DFT results

rVV10 run on Fe4IrCoSi2 (P-4m2), neutral Co-on-Ir antisite, 32-atom cell, from the pure elements (remark: doubtful: it includes the strain energy of another functional's geometry) finished: formation energy = -0.37 eV
SevenNet-0 (machine-learned potential) run on Ta-Ir-Co-Al compound TaIrCoAl (P4mm), neutral antisite cobalt on the tantalum sublattice, 32-site supercell, all Δμ = 0 relative to the elemental phases finished: formation energy = 0.40 eV
r2SCAN+rVV10 run on AcScO3 (Imma), neutral O vacancy (4-fold site), 30-atom cell, from the pure elements finished: formation energy = 6.99 eV
LDA run on TiTa2Nb3C3 (R3), neutral N interstitial, 36-atom cell, from the pure elements (remark: doubtful: it includes the strain energy of another functional's geometry) finished: formation energy = -4.02 eV
HSE06 run on molybdenum palladium germanide (MoPd₂Ge₃) (Pmc2₁), neutral antisite palladium on the germanium sublattice (next to 2 Ge, 1 Mo and 5 Pd), 24-site supercell, all Δμ = 0 relative to the elemental phases (remark: doubtful: it includes the strain energy of another functional's geometry) finished: formation energy = 1.49 eV
HSE06 run on potassium bichromate (C2/c), neutral chromium vacancy, 44-site supercell, all Δμ = 0 relative to the elemental phases (remark: doubtful) finished: formation energy = 13.61 eV
r²SCAN run on Hf-Nb-Au compound HfNbAu (P4/nmm), neutral niobium vacancy, 24-site supercell, all Δμ = 0 relative to the elemental phases finished: formation energy = 2.85 eV
r²SCAN run on barium scandium lead oxide (Ba₂ScPbO₆) (Fm-3m), neutral scandium vacancy, 40-site supercell, all Δμ = 0 relative to the elemental phases finished: formation energy = 15.03 eV
HSE06 run on Ta-Mo-Rh compound Ta₂MoRh₉ (P4/mmm), neutral molybdenum vacancy, 48-site supercell, all Δμ = 0 relative to the elemental phases (remark: doubtful: it includes the strain energy of another functional's geometry) finished: formation energy = 2.31 eV
r2SCAN+SOC run on tantalum vanadium carbide (Ta₇VC₈) (P-1), neutral carbon vacancy (site 3 of 4), 32-site supercell, all Δμ = 0 relative to the elemental phases (remark: doubtful: it includes the strain energy of another functional's geometry) finished: formation energy = 0.66 eV
PBEsol run on chromium palladium telluride (CrPd₁₄Te) (P4/mmm), neutral antisite tellurium on the palladium sublattice (site 3 of 5), 32-site supercell, all Δμ = 0 relative to the elemental phases finished: formation energy = -1.17 eV
LDA run on magnesium indium selenide (MgIn₅Se₈) (I-4m2), neutral indium vacancy (4-fold site), 28-site supercell, all Δμ = 0 relative to the elemental phases (remark: doubtful: it includes the strain energy of another functional's geometry) finished: formation energy = 1.35 eV